Computed values

rev-vdW-DF2 run on H-covered Al3Ti(110) surface with Al termination (atomic H adlayer), 1.4 nm² cell (remark: not checked against measurements) finished: adsorbate formation energy averaged over the layer, 0.7 nm⁻², with the chemical potential set by H2(g) = -0.15 eV, adsorbate formation energy averaged over the layer, 4.3 nm⁻², with the chemical potential set by H2(g) = -0.12 eV, adsorbate formation energy averaged over the layer, 6.4 nm⁻², with the chemical potential set by H2(g) = -0.12 eV, adsorbate formation energy averaged over the layer, 8.6 nm⁻², with the chemical potential set by H2(g) = -0.12 eV, adsorbate formation energy averaged over the layer, 10.7 nm⁻², with the chemical potential set by H2(g) = -0.11 eV, adsorbate formation energy averaged over the layer, 12.9 nm⁻², with the chemical potential set by H2(g) = -0.11 eV
RPBE//rev-vdW-DF2 run on an adlayer of NH2 on Si-terminated tetragonal MoSi2(112), 1.24 nm² cell (remark: not checked against measurements; the surface itself rearranges; may be far too high, as forms that rebuild the surface were set aside) finished: ΔE_f per adsorbate at 16.1 nm^-2 vs. NH3(g) and H2(g), mean = 0.40 eV
RPBE//rev-vdW-DF2 run on Cp/CoAl(110) (Al/Co-terminated), 1.6 nm² cell (remark: not checked against measurements) finished: ΔE_f per adsorbate at 0.6 nm^-2 vs. CH4(g) and H2(g), mean = 6.35 eV, ΔE_f per adsorbate at 1.3 nm^-2 vs. CH4(g) and H2(g), mean = 6.40 eV, ΔE_f per adsorbate at 1.9 nm^-2 vs. CH4(g) and H2(g), mean = 6.45 eV, ΔE_f per adsorbate at 2.5 nm^-2 vs. CH4(g) and H2(g), mean = 6.49 eV, ΔE_f per adsorbate at 3.1 nm^-2 vs. CH4(g) and H2(g), mean = 6.83 eV, ΔE_f per adsorbate at 4.4 nm^-2 vs. CH4(g) and H2(g), mean = 7.04 eV
optB88-vdW//rev-vdW-DF2 run on O-covered Mo3Si(110) surface with Si termination (atomic O adlayer), 1.35 nm² cell (remark: not checked against measurements; the surface itself rearranges; may be far too high, as forms that rebuild the surface were set aside) finished: adsorbate formation energy averaged over the layer, 17.0 nm⁻², with the chemical potential set by O2(g) = -3.15 eV
rev-vdW-DF2 run on SiH adlayer on the Si-terminated RhSi(011) surface (MnP-type structure, axes b < a < c), 1.58 nm² cell (remark: not checked against measurements; at best metastable in rev-vdW-DF2) finished: ΔE_f per adsorbate at 13.9 nm^-2 vs. SiH4(g) and H2(g), mean = -0.29 eV
RPBE//rev-vdW-DF2 run on an adlayer of atomic F on Al-terminated RuAl(100), 1.07 nm² cell (remark: not checked against measurements) finished: adsorbate formation energy averaged over the layer, 0.9 nm⁻², with the chemical potential set by F2(g) = -4.57 eV, adsorbate formation energy averaged over the layer, 5.6 nm⁻², with the chemical potential set by F2(g) = -4.26 eV, adsorbate formation energy averaged over the layer, 9.3 nm⁻², with the chemical potential set by F2(g) = -4.10 eV, adsorbate formation energy averaged over the layer, 16.7 nm⁻², with the chemical potential set by F2(g) = -3.71 eV
optB88-vdW//rev-vdW-DF2 run on surface-bound CH2CHCH2 on the (110) facet of molybdenum, 1.12 nm² cell finished: ΔE_f per adsorbate at 0.9 nm^-2 vs. CH4(g) and H2(g), mean = 1.24 eV, ΔE_f per adsorbate at 1.8 nm^-2 vs. CH4(g) and H2(g), mean = 1.24 eV, ΔE_f per adsorbate at 2.7 nm^-2 vs. CH4(g) and H2(g), mean = 1.27 eV, ΔE_f per adsorbate at 3.6 nm^-2 vs. CH4(g) and H2(g), mean = 1.39 eV, ΔE_f per adsorbate at 4.5 nm^-2 vs. CH4(g) and H2(g), mean = 1.75 eV, ΔE_f per adsorbate at 5.3 nm^-2 vs. CH4(g) and H2(g), mean = 2.21 eV
RPBE//rev-vdW-DF2 run on adsorbed atomic silicon on Si-terminated NiSi2(111), 1.15 nm² cell (remark: not checked against measurements; at best metastable in rev-vdW-DF2) finished: ΔE_f per adsorbate at 16.5 nm^-2 vs. SiH4(g) and H2(g), mean = 0.31 eV
RPBE//rev-vdW-DF2 run on an adlayer of CH on Si/Ti-terminated Ti5Si3(0001), 1.44 nm² cell (remark: not checked against measurements; the program warned about an electronic state) finished: ΔE_f per adsorbate at 0.7 nm^-2 vs. CH4(g) and H2(g), mean = 0.77 eV
rev-vdW-DF2 run on an adlayer of CH3C on Ni-terminated δ-Ni2Si(100) (axes b < a < c), 1.05 nm² cell (remark: not checked against measurements; lies above a mixture of thinner and denser layers in rev-vdW-DF2) finished: ΔE_f per adsorbate at 3.8 nm^-2 vs. CH4(g) and H2(g), mean = 2.34 eV, ΔE_f per adsorbate at 6.7 nm^-2 vs. CH4(g) and H2(g), mean = 2.41 eV
rev-vdW-DF2 run on N(CH3)2 adsorbate layer on the mixed Si–Ti termination of C54 TiSi2(131) (axis convention a < b < c), 1.11 nm² cell (remark: not checked against measurements; a forced packing, past saturation) finished: Ē_f per adsorbate (θ = 6.3 nm⁻², zero of energy: CH4(g), NH3(g), H2(g)) = 1.65 eV
r2SCAN+rVV10//rev-vdW-DF2 run on surface-bound NH2 on the (211) facet of iridium, 1.09 nm² cell finished: ΔE_f per adsorbate at 12.8 nm^-2 vs. NH3(g) and H2(g), mean = -0.26 eV